- TiMn2Fe5 (space group I4/mmm): GGA-PBEsol (remark: doubtful: it relaxed to a cell whose proportions differ from the given one's by over 8%) lowest optical phonon at the zone centre (negative if imaginary) 137.6 cm⁻¹
- rhombohedral Zn5Cd3Se4Te4 (space group R3m, #160): PET-OMAD-S (machine-learned potential) lowest optical phonon at the zone centre (negative if imaginary) 18.33 cm⁻¹
- monoclinic LiPtBa4 (space group C2/m, #12): PET-OMat-S (machine-learned potential) lowest optical phonon at the zone centre (negative if imaginary) 29.24 cm⁻¹
- Sc2InTe (space group R3m): PET-OMAD-S (machine-learned potential) lowest optical phonon at the zone centre (negative if imaginary) 80.90 cm⁻¹
- orthorhombic IrRu5W2 (space group Amm2, #38): HSE lowest optical phonon at the zone centre (negative if imaginary) 106.1 cm⁻¹
- monoclinic LuLaRb2Te4 (space group P2/m, #10): SevenNet-0 (machine-learned potential) lowest optical phonon at the zone centre (negative if imaginary) 28.10 cm⁻¹
- GeIn2S4 (space group I-4m2): PET-OMAD-S (machine-learned potential) lowest optical phonon at the zone centre (negative if imaginary) -109.4 cm⁻¹
- rhombohedral GaW2C (space group R3m, #160): GGA-PBEsol lowest optical phonon at the zone centre (negative if imaginary) 99.06 cm⁻¹
- tetragonal Rh2TiTa (space group P4/mmm, #123): PET-OMat-S (machine-learned potential) lowest optical phonon at the zone centre (negative if imaginary) -111.6 cm⁻¹
- tetragonal MnFe2B2 (space group P4/mbm, #127): r²SCAN (remark: doubtful) lowest optical phonon at the zone centre (negative if imaginary) 210.9 cm⁻¹
- orthorhombic PdFe3 (space group Immm, #71): MACE-MPA-0 (machine-learned potential) lowest optical phonon at the zone centre (negative if imaginary) 107.5 cm⁻¹
- TaPd3 (space group Pmmn): EAM (force field) lowest optical phonon at the zone centre (negative if imaginary) 11.03 cm⁻¹
- rhombohedral Ni2ZrBaSb2 (space group R3m, #160): SevenNet-0 (machine-learned potential) lowest optical phonon at the zone centre (negative if imaginary) 55.52 cm⁻¹
- SrAg2SeTe (space group P3m1): GGA-PBEsol lowest optical phonon at the zone centre (negative if imaginary) 39.99 cm⁻¹
- HfMnCoRh (space group F-43m): PET-OMat-S (machine-learned potential) lowest optical phonon at the zone centre (negative if imaginary) 164.4 cm⁻¹
- ZrMn6GaGe5 (space group P-6m2): SevenNet-0 (machine-learned potential) lowest optical phonon at the zone centre (negative if imaginary) -87.76 cm⁻¹